Compound; Case; Method; Remark; E_th (thermochemical, 0 K) [eV]
the gas-phase dissociative ionization e⁻ + IrF3(NH2) → IrF2(NH2) + F⁺ + 2 e⁻; -; CCSD(T)//ωB97X-D3(BJ); not checked against measurements; 20.80
gas-phase dissociative ionization e⁻ + GaCl2(OMe) → GaCl(OMe) + Cl⁺ + 2 e⁻; -; CCSD(T)//ωB97X-D3(BJ); not checked against measurements; 17.16
gas-phase DEA reaction HOBr + e⁻ → OH + Br⁻; -; CCSD(T)//ωB97X-D3(BJ); not checked against measurements; -1.19
the gas-phase dissociative electron attachment e⁻ + InEtCl2 → InEtCl + Cl⁻; -; CCSD(T)//ωB97X-D3(BJ); not checked against measurements; 0.37
NbCl5⁻ formation through loss of neutral CO in DEA to gaseous NbCl5(CO); -; ωB97M-V//ωB97X-D3(BJ); "not checked against measurements; far from the other functionals"; -3.12
the gas-phase dissociative ionization e⁻ + ZrCp2Me → ZrCpMe⁺ + Cp + 2 e⁻; -; ωB97M-V//ωB97X-D3(BJ); not checked against measurements; 10.49
dipolar dissociation (DD) channel e⁻ + ZrH2Cl2 → H⁻ + [ZrHCl2]⁺ + e⁻ (gas phase); -; r²SCAN-D4//ωB97X-D3(BJ); not checked against measurements; 9.83
gas-phase dissociative electron attachment e⁻ + WPhF5 → WPhF4 + F⁻; -; PBE0-D3(BJ)//ωB97X-D3(BJ); not checked against measurements; 0.79
gas-phase dissociative electron attachment e⁻ + MgH(vinyl) → Mg(vinyl) + H⁻; -; ωB97M-V//ωB97X-D3(BJ); not checked against measurements; 2.30
gas-phase negative ion formation via e⁻ + AsOCl3 → AsCl3⁻ + O; -; PBE0-D3(BJ)//ωB97X-D3(BJ); not checked against measurements; 1.07
the gas-phase dissociative ionization e⁻ + PI3 → PI2 + I⁺ + 2 e⁻; -; r²SCAN-D4//ωB97X-D3(BJ); not checked against measurements; 12.18
gas-phase ion-pair formation e⁻ + RhCp → Rh⁺ + Cp⁻ + e⁻; -; r²SCAN-D4//ωB97X-D3(BJ); "not checked against measurements; an atom's spin-orbit lowering may be too small"; 9.13
process HfOF(g) + e⁻ → HfF(g) + O⁺(g) + 2e⁻; -; r²SCAN-D4//ωB97X-D3(BJ); not checked against measurements; 21.34
dipolar dissociation (DD) channel e⁻ + CrOCl2 → Cl⁻ + [CrOCl]⁺ + e⁻ (gas phase); -; CCSD(T)//ωB97X-D3(BJ); "not checked against measurements; some of this molecule's thresholds have a large triples correction; a ground state's spin is unsure; spin-contaminated"; 9.37
the gas-phase dissociative ionization e⁻ + NH2Cl → NH2 + Cl⁺ + 2 e⁻; -; r²SCAN-D4//ωB97X-D3(BJ); not checked against measurements; 15.48
gas-phase ion-pair formation e⁻ + AlH(SMe) → AlH⁺ + SMe⁻ + e⁻; -; PBE0-D3(BJ)//ωB97X-D3(BJ); not checked against measurements; 8.95
gas-phase dissociative ionization e⁻ + Co(CO)(NO)(NCMe) → Co(NO)(NCMe) + CO⁺ + 2 e⁻; NCMe: acetonitrile; PBE0-D3(BJ)//ωB97X-D3(BJ); not checked against measurements; 15.19
the gas-phase dissociative ionization e⁻ + FeCl2(CO)4 → FeCl2(CO)3⁺ + CO + 2 e⁻; -; ωB97M-V//ωB97X-D3(BJ); "not checked against measurements; a ground state's spin is unsure"; 9.34
the gas-phase dissociative electron attachment e⁻ + CF2=CFCH=CH2 → CH2CHCFCF⁻ + F; parent molecule: 1,1,2-trifluoro-1,3-butadiene; ωB97M-V//ωB97X-D3(BJ); not checked against measurements; 3.17
gas-phase dissociative electron attachment e⁻ + nPrOH → CH3CH2CH2O + H⁻; parent molecule: 1-propanol; ωB97M-V//ωB97X-D3(BJ); not checked against measurements; 3.57
the gas-phase dissociative electron attachment e⁻ + SiHMe2Cl → SiMe2Cl + H⁻; -; PBE0-D3(BJ)//ωB97X-D3(BJ); not checked against measurements; 3.17
gas-phase ion-pair formation e⁻ + RhMeCl2 → RhCl2⁻ + CH3⁺ + e⁻; -; B2GP-PLYP-D3(BJ)//ωB97X-D3(BJ); "not checked against measurements; a ground state's spin is unsure"; 8.33
the gas-phase dissociative ionization e⁻ + Ru(allyl)Br(CO)2 → RuBr(CO)2 + allyl⁺ + 2 e⁻; -; PBE0-D3(BJ)//ωB97X-D3(BJ); not checked against measurements; 10.42
gas-phase dissociative ionization e⁻ + InMe3(SMe2) → InMe2(SMe2)⁺ + CH3 + 2 e⁻; -; PBE0-D3(BJ)//ωB97X-D3(BJ); not checked against measurements; 7.69
process SnF2(NH2)2(g) + e⁻ → SnF(NH2)2(g) + F⁺(g) + 2e⁻; -; r²SCAN-D4//ωB97X-D3(BJ); not checked against measurements; 22.24
EI fragmentation Ir(CO)(NH3) + e⁻ → [CO]⁺ + Ir(NH3) + 2e⁻ (gas phase); -; CCSD(T)//ωB97X-D3(BJ); not checked against measurements; 17.43
gas-phase negative ion formation via e⁻ + SiF2ClBr → SiF2Br⁻ + Cl; -; r²SCAN-D4//ωB97X-D3(BJ); not checked against measurements; 2.22
the gas-phase dissociative ionization e⁻ + C2H5F → CH2F⁺ + CH3 + 2 e⁻; parent molecule: fluoroethane; CCSD(T)//ωB97X-D3(BJ); -; 12.90
gas-phase dissociative electron attachment e⁻ + YCl2(OEt) → YCl2⁻ + OEt; -; B2GP-PLYP-D3(BJ)//ωB97X-D3(BJ); "not checked against measurements; a structure keeps a stray imaginary mode"; 3.52
the gas-phase dissociative electron attachment e⁻ + MoCl(OH) → Mo(OH)⁻ + Cl; -; PBE0-D3(BJ)//ωB97X-D3(BJ); not checked against measurements; 3.70
process RuBr2(CO)4(g) + e⁻ → RuBr(CO)4(g) + Br⁺(g) + 2e⁻; -; B2GP-PLYP-D3(BJ)//ωB97X-D3(BJ); not checked against measurements; 14.33
the gas-phase ion-pair formation e⁻ + TiHF2 → TiF2⁺ + H⁻ + e⁻; -; ωB97M-V//ωB97X-D3(BJ); not checked against measurements; 9.87